{"compound": "MgTiAuAg", "space_group": "F-43m, No. 216", "system": "(110)-oriented surface, 4.6 Å film", "method": "EAM (force field)", "E_surf [J/m²]": 0.82}
{"compound": "InGa2Al2Sb5", "space_group": "Cm", "system": "(010) surface, 8.8 Å film", "method": "PBEsol", "E_surf [J/m²]": 0.54}